Compound & Case & Method & Remark & Result \\
\hline
elementary step COH* → OH* + C* on CoAl(110) with mixed Al/Co termination & - & rev-vdW-DF2 & not checked against measurements & reaction energy (each species adsorbed separately) -0.38 eV \\
hydroxylated α-Al2O3(0001), with 15.3 bridging OH per nm² & reaction O-H* + Al(acac)3 → O-Al(acac)2* + Hacac (first ligand exchange), 1.37 nm² cell & HSE06-D3(BJ)//r²SCAN+rVV10 & not checked against measurements; other bonds change too & reaction energy (from the separated reactants to the separated products) -0.21 eV; reaction energy (from the separated reactants to the adsorbed products, before desorption) -0.63 eV; desorption energy of the gaseous product 0.42 eV \\